First-principles data

With r2SCAN+rVV10, we obtain for a shorted capacitor of polar (Pca21) Hf0.5Zr0.5O2 (111) between Rh(111) electrodes (8 cation planes thick, ordered alloy, fcc Rh strained to fit the film, abrupt single-domain model, polarization counted from cubic fluorite, at the interface that the polarization points toward) (remark: not checked against measurements) an areal density of Hf(film)–Rh(electrode) contacts of 13.3 per nm², a minimum Hf(film)–Rh(electrode) interatomic distance d_min of 2.91 Å and a mean contact distance d(Hf_film–Rh_electrode) of 3.24 Å.